| formula | symmetry | case | functional | remark | result |
|---|---|---|---|---|---|
| B2 NiAl | - | Ru substituting for Ni (Ru_Ni), substituted fraction x = 1/16 | v2-sregTM | - | density of states N(E) averaged over approximately EF ± 0.4 eV 0.460 states/eV per atom |
| rhombohedral intermetallic Zr₂ZnGa₃ | R3̄m | neutral O interstitial (Oᵢ), 24 atoms per supercell | DFT (PBEsol) | - | density of states N(E) averaged over approximately EF ± 0.4 eV 0.429 states/eV per atom |
| ScPtGa | P-62m | W substituting for Sc, 16.7% W | optB86b-vdW | - | density of states N(E) averaged over approximately EF ± 0.4 eV 0.512 states/eV per atom |
| tetragonal titanium iridium oxide Ti₃IrO | I4/mcm | neutral H interstitial (Hᵢ), 30 atoms per supercell | r²SCAN+D3(BJ)-ATM | - | density of states N(E) averaged over approximately EF ± 0.4 eV 0.745 states/eV per atom |
| tetragonal niobium gallium antimonide Nb₄GaSb₂ | I4/mcm | - | DFT (PBEsol) | - | density of states N(E) averaged over approximately EF ± 0.4 eV 0.480 states/eV per atom; shear modulus (VRH average) 80.96 GPa; E_VRH 202.8 GPa; C11 219.6 GPa; C12 93.52 GPa; C13 76.53 GPa |
| tetragonal intermetallic MoIr₄Rh₂Ga | P4/mmm | - | vdW-DF-cx | - | density of states N(E) averaged over approximately EF ± 0.4 eV 0.659 states/eV per atom |
| monoclinic Ti₈C₃N₄ | C2/m | neutral Ti vacancy defect (Vac_Ti) (next to 3 C and 2 N), 30 atoms per supercell | HISS | - | density of states N(E) averaged over approximately EF ± 0.4 eV 0.210 states/eV per atom |
| monoclinic TaPt₂SSe₅ | Cm | neutral Se vacancy defect (Vac_Se) (site 1 of 5), 36 atoms per supercell | DFT (LDA) | doubtful: the average over energy may be far from the value at the Fermi level itself, and can even change the other way | density of states N(E) averaged over approximately EF ± 0.4 eV 0.306 states/eV per atom |
| trigonal tantalum niobium molybdenum phosphide TaNbMoP₃ | P3m1 | - | LAK | - | density of states N(E) averaged over approximately EF ± 0.4 eV 0.340 states/eV per atom |
| hexagonal yttrium germanide Y₃Ge₅ | P6̄2c | - | r²SCAN+rVV10 | - | density of states N(E) averaged over approximately EF ± 0.4 eV 0.280 states/eV per atom |
| trigonal hafnium iridium aluminum silicide Hf₃IrAl₃Si₂ | P31m | - | DFT (PBEsol) | - | density of states N(E) averaged over approximately EF ± 0.4 eV 0.574 states/eV per atom |
| La2Zn3Al6 | P31m | Hf substituting for La, 1 in 6 | r²SCAN+SOC | - | density of states N(E) averaged over approximately EF ± 0.4 eV 0.247 states/eV per atom |
| rhombohedral intermetallic ScNi₉In₂ | R3̄m | Lu substituting for Sc (Lu_Sc), substituted fraction x = 1/4 | r²SCAN+rVV10 | - | density of states N(E) averaged over approximately EF ± 0.4 eV 0.929 states/eV per atom; near-EF spin polarization -39.98 %; net spin magnetization integrated over the cell 12.52 Bohr magnetons; highest spin moment of any atom 0.475 Bohr magnetons |
| tetragonal Pt₂Si | - | - | DFT (LDA) | - | density of states N(E) averaged over approximately EF ± 0.4 eV 0.261 states/eV per atom |
| tetragonal yttrium nickel gold arsenide Y₂Ni₄AuAs₃ | P4̄m2 | neutral Ni vacancy defect (Vac_Ni) (site 2 of 3), 30 atoms per supercell | DFT (r2SCAN) | - | density of states N(E) averaged over approximately EF ± 0.4 eV 0.569 states/eV per atom |
| tetragonal intermetallic AgGa₆ | P4/mmm | neutral Ga vacancy defect (Vac_Ga) (8-fold site), 28 atoms per supercell | EV93 | - | density of states N(E) averaged over approximately EF ± 0.4 eV 0.384 states/eV per atom |